With harmonic transition-state theory on optB88-vdW//rev-vdW-DF2, we obtain for the reaction Ir(EtCp)(CO)2* → Ir(cyclo[C(CHCH3)CHCHCHCH])(CO)2* + H* on Ir(111) precovered with 5.6 CO per nm² (1.61 nm² cell) (remark: the same calculation in rev-vdW-DF2 missed its lab check on clean surfaces' barriers; any barrier to entering the layer is left out; may be too fast, as any rise to the separated fragments isn't counted) a log10(sr) at 300 °C, with sr the reactive sticking coefficient without blocking by the layer of 0.0.
Calculations on HCOOH(ads) → COOH(ads) + H(ads) on Ru(0001) with 1.3 nm⁻² of preadsorbed 1,5-cyclooctadiene (1.59 nm² cell, cod: 1,5-cyclooctadiene) with harmonic transition-state theory on optB88-vdW//rev-vdW-DF2 (remark: the same calculation in rev-vdW-DF2 missed its lab check on clean surfaces' barriers; any barrier to entering the layer is left out) yield a log10(sr) at 300 °C, with sr the reactive sticking coefficient without blocking by the layer of -0.5.
With harmonic transition-state theory on rev-vdW-DF2, we obtain for the reaction MoO2F2* → MoOF2* + O* on Mo(110) precovered with 10.7 CO per nm² (1.12 nm² cell) (remark: this method missed its lab check on clean surfaces' barriers; the layer rearranges into a higher form than its reference, and a lower one may exist; any barrier to entering the layer is left out; may be too fast, as any rise to the separated fragments isn't counted) a log10(sr) at 300 °C, with sr the reactive sticking coefficient without blocking by the layer of 0.0.
Calculations on bond cleavage in CH3OH* to yield CH3O* and H* on Rh(111) with an acetylacetonate adlayer of 1.9 ligands nm⁻² (1.57 nm² cell, acac: acetylacetonate) with harmonic transition-state theory on rev-vdW-DF2 (remark: this method missed its lab check on clean surfaces' barriers; the barrier may be too high, as the path starts above the reactants' lowest state; any barrier to entering the layer is left out) yield a log10(sr) at 300 °C, with sr the reactive sticking coefficient without blocking by the layer of -3.4.